DFT results

## adsorbate-free Si(001)-(2x1), band of the wag of SiH2 bonded to C and Si (mixed with the rock of CH3 bonded to Si; one mode per cell) at the reacting site after the step SiH3CH3(g) → SiH2CH3* + H* (at the two atoms of one dimer (bare Si and bare Si)), A_cell = 2.4 nm²
GGA-PBEsol results
remark: not checked against measurements; the product may have lower forms
infrared intensity (per cell, field normal to the surface): 13 km/mol

## CoCp(CO)2 adsorbed on bare C54-TiSi2(001), molecular adsorption, coverage 0.64 nm⁻²
r²SCAN+rVV10 results
remark: the thin slab distorts; the surface is metastable, as it has a lower form; at best metastable, as a reacted form is lower in r2SCAN+rVV10; a bond of the surface opens
net Bader charge on the adsorbate: -3.11 e
work function change on adsorption: -0.14 eV

## CHF3 adsorbed on amorphous Al2O3 with 7.2 F per nm², coverage 0.90 per nm², intact
rev-vdW-DF2//r²SCAN+rVV10 results
remark: not checked against measurements; one small patch, and a learned potential made the glass; the surface is metastable, as it has a lower form
adsorption energy (negative if bound): -0.61 eV

## otherwise H-covered diamond(001)-2×1, reaction H(g) + CH3* → CH2* + H2(g) (abstraction by a radical) at a surface C atom, H* on an C next to the site, 1.01 nm² cell
transition-state theory on r²SCAN+rVV10 results
remark: this method missed its lab check on barriers
log10 of the rate of crossing the barrier in s⁻¹ (from the gas at 1 Torr, per free site, 700 °C): 4.9
log10 of the rate of crossing the barrier in s⁻¹ (from the gas at 1 Torr, per free site, 900 °C): 5.0
log10 of the rate of crossing the barrier in s⁻¹ (from the gas at 1 Torr, per free site, 1100 °C): 5.0

## reaction Ru(Me-amd)* → Ru(CH3NC(CH3)NCH2)* + H* on Ru(10-15), Me-amd: N,N'-dimethylacetamidinate
RPBE//rev-vdW-DF2 results
remark: this method puts whole depositions too far uphill
reaction energy (each species adsorbed separately): -0.41 eV

## the gas-phase ion-pair formation e⁻ + OsBr → Os⁺ + Br⁻ + e⁻
r²SCAN-D4//ωB97X-D3(BJ) results
remark: not checked against measurements; includes a large, rough spin-orbit shift
thermochemical threshold energy at 0 K: 8.31 eV

## aluminum antimonide (AlSb), Ga_Al defect, charge-neutral
PBEsol (partly with r²SCAN force constants) + T-matrix and Boltzmann transport results
remark: the same calculation in r2SCAN missed its lab check
threshold defect concentration (lowering the lattice thermal conductivity at 300 K by 10%): 4.9e+19 cm⁻³
threshold defect concentration (lowering the lattice thermal conductivity at 300 K by 50%): 7.7e+20 cm⁻³

## the gas-phase dissociative ionization e⁻ + MoCpCl → MoCp⁺ + Cl + 2 e⁻
B2GP-PLYP-D3(BJ)//ωB97X-D3(BJ) results
remark: not checked against measurements
thermochemical threshold energy at 0 K: 11.12 eV